Calculations on a surface W atom (bonded to 2 O and 10 W, and to Zn of the adsorbate; 1.2 Å below the adsorbate-free surface's top heavy atom) beside the adsorbed product of the step ZnEt2 → ZnEt* + Et* on W(110)-(2×1) with 0.5 ML of O in threefold hollow sites (adsorbed at a surface density of 0.88 × 10¹⁴ per cm²) with PBEsol ΔSCF on r²SCAN+rVV10 geometries (remark: its lab check passed, but had no case like this; the product may have lower forms) yield a W 4f7/2 core-level binding energy relative to E_F (calibrated against one experimental peak) of 31.67 eV and a tungsten 4f7/2 core-electron binding energy shift (ΔCEBE) from the same level in the substrate of 0.28 eV.